DFT results

Within r²SCAN, Br1 F2 Hg1 Rb1(110) in P21/m, #11 (15.6 Å thick film) is found to have an E_vac − E_CBM of 4.13 eV. Within vdW-DF3-opt2, the (10-10) surface of Cu5Si in P-62m (15.2 Å film) is found to have a DOS within ~0.2 eV of E_F of 0.354 states/eV per atom.